Simulation summary

Crystal; Symmetry; Functional; Result
FeZrHfSi2; #12; r²SCAN; worst-axis resistivity scaling figure of merit ρ_0 × λ 40.3 ×10⁻¹⁶ Ω m²
Rh2MgY3; #123; r²SCAN; worst-axis resistivity scaling figure of merit ρ_0 × λ 18.1 ×10⁻¹⁶ Ω m²
AuSr2Si2; #12; r²SCAN; worst-axis resistivity scaling figure of merit ρ_0 × λ 65.5 ×10⁻¹⁶ Ω m²
BaCa4Pd5; P4/mmm; r²SCAN; worst-axis resistivity scaling figure of merit ρ_0 × λ 30.2 ×10⁻¹⁶ Ω m²
Al6AuSr; #123; r²SCAN; worst-axis resistivity scaling figure of merit ρ_0 × λ 26.0 ×10⁻¹⁶ Ω m²
AuCu4Pd4; #139; r²SCAN; worst-axis resistivity scaling figure of merit ρ_0 × λ 9.60 ×10⁻¹⁶ Ω m²
Rh5Ca2Si4; #69; r²SCAN; worst-axis resistivity scaling figure of merit ρ_0 × λ 36.1 ×10⁻¹⁶ Ω m²
Ga2Cu4LaCa2; #12; r²SCAN; worst-axis resistivity scaling figure of merit ρ_0 × λ 26.6 ×10⁻¹⁶ Ω m²
Y5SbAs4; #87; r2SCAN+rVV10; worst-axis resistivity scaling figure of merit ρ_0 × λ 86.5 ×10⁻¹⁶ Ω m²
ScPdIn2; Cmcm; r²SCAN; worst-axis resistivity scaling figure of merit ρ_0 × λ 29.0 ×10⁻¹⁶ Ω m²
HfRuRhGe; I-4m2; r²SCAN; worst-axis resistivity scaling figure of merit ρ_0 × λ 102 ×10⁻¹⁶ Ω m²
Fe4MnTi5; #123; r²SCAN; "worst-axis resistivity scaling figure of merit ρ_0 × λ 26.7 ×10⁻¹⁶ Ω m²; transport spin polarization -3 %"
Nb6ZnTe8; #147; r²SCAN; worst-axis resistivity scaling figure of merit ρ_0 × λ 177 ×10⁻¹⁶ Ω m²
ZnPdHf2; #123; r²SCAN; worst-axis resistivity scaling figure of merit ρ_0 × λ 11.7 ×10⁻¹⁶ Ω m²
Ga2FeZr8; #12; r²SCAN; "worst-axis resistivity scaling figure of merit ρ_0 × λ 31.0 ×10⁻¹⁶ Ω m²; transport spin polarization -3 %"
LaAu2Ga3; P6/mmm; r²SCAN; worst-axis resistivity scaling figure of merit ρ_0 × λ 13.7 ×10⁻¹⁶ Ω m²